Calculated properties

[DFT (r2SCAN)] am-Ga₂O₃, Ga atom (neighbours O at 1.83, 1.83 and 1.87 Å; nearest metal Ga at 2.82 Å; 2.0 Å from the defect) with the most spin in its sphere at an O vacancy holding one H (charge 0; as H on metal; the missing O was bonded to 3 Ga; nearest metals Ga at 1.7 Å, Ga at 2.0 Å, Ga at 2.2 Å, Ga at 3.0 Å and Ga at 3.4 Å) (remark: not checked against measurements; a learned potential made the glass; this method's Ga and In couplings were 30 to 70% too small in two measured radicals; the isotropic part lacks core polarization; this form is never the stable one in HSE06): ⁶⁹Ga Fermi-contact hyperfine constant = 1448 MHz, gallium-69 principal hyperfine value of least magnitude = 1392 MHz, ⁶⁹Ga hyperfine principal value (intermediate in magnitude) = 1398 MHz, largest-magnitude principal value of the ⁶⁹Ga hyperfine tensor = 1554 MHz
[LAK on r²SCAN geometries] amorphous InGaZnO4, Ga atom (neighbours O at 1.83, 1.87, 1.88 and 1.88 Å; nearest metal Ga at 2.92 Å; 4.43 Å from the defect) at an O vacancy (charge +1; the missing O was bonded to 2 In and 1 Zn; nearest metals In at 1.9 Å, In at 1.9 Å, Zn at 2.9 Å, Zn at 3.4 Å and Ga at 3.6 Å) (remark: not checked against measurements; a learned potential made the glass; the isotropic part lacks core polarization; this form is never the stable one in HSE06): ⁶⁹Ga Fermi-contact hyperfine constant = 20.3 MHz, gallium-69 principal hyperfine value of least magnitude = 17.4 MHz, ⁶⁹Ga hyperfine principal value (intermediate in magnitude) = 18.0 MHz, largest-magnitude principal value of the ⁶⁹Ga hyperfine tensor = 25.5 MHz